Computed values

With rev-vdW-DF2, we obtain for the band of the O-H stretch of weakly hydrogen-bonded OH bonded to Si (mixed with the O-H stretch of OH bonded to Si; the higher in wavenumber of 2 such; one mode per cell) at the reacting site after the step O-SiMe3* + AlMe3 → O-AlMe2* + SiMe4 (earlier: SiMe3(NMe2) binds at O-H and loses NMe2 as HNMe2) on α-cristobalite SiO2(101) with a single-silanol density of 4.9 nm⁻² (1.6 nm² cell) (remark: the product may have lower forms) an average length of the stretching bonds of 0.974 Å.